Computed values

Calculations on thermal ALD of Ir on Ir(100) from Ir(cod)Cp, then NH3 (doses: 10 Pa for 2 s then 100 Pa for 10 s, with 5 s purges, cod: 1,5-cyclooctadiene) with a mean-field microkinetic model on RPBE//rev-vdW-DF2 (worse than guessing on published processes) (remark: this model missed its lab check; the model has no sink for the precursor's carbon, so any that stays limits growth; no growth of Ir; that may be false, as this functional puts deposition too far uphill) yield a net growth per cycle (GPC) of Ir at 100 °C of 0.00 atoms/nm².
With a mean-field microkinetic model on optB88-vdW//rev-vdW-DF2 (worse than guessing on published processes), we obtain for thermal ALD of IrSi on Si-terminated IrSi(011) (axes b < a < c) from Ir(C2H4)2Cp, then SiCl4, then H2 (doses: 10 Pa for 2 s then 100 Pa for 10 s then 100 Pa for 10 s, with 5 s purges) (remark: this model missed its lab check; growth from the precursor alone may be false; the model has no sink for the precursor's carbon, so any that stays limits growth; self-limited growth, off the film's composition) a net growth per cycle (GPC) of Ir at 300 °C of 2.9 atoms/nm².
With a mean-field microkinetic model on r2SCAN+rVV10//rev-vdW-DF2 (worse than guessing on published processes), we obtain for the thermal ALD cycle Ir(CH2CHCH2)(CO)3 → purge → Al(C2H5)3 → purge for IrAl on the Al/Ir-terminated (110) surface of IrAl (doses: 10 Pa for 2 s then 100 Pa for 10 s, with 5 s purges) (remark: this model missed its lab check; growth from the precursor alone may be false; the model has no sink for the precursor's carbon, so any that stays limits growth; no growth of IrAl, with solid C favoured; that may be false, as this functional puts deposition too far uphill) a net growth per cycle (GPC) of Ir at 100 °C of 0.0051 atoms/nm².